Calculations on Zr6CoIn2 (P-62m) with r2SCAN yield a Zr–Co nearest-neighbor distance of 2.58 angstrom and a Zr–In nearest-neighbor distance of 3.03 angstrom.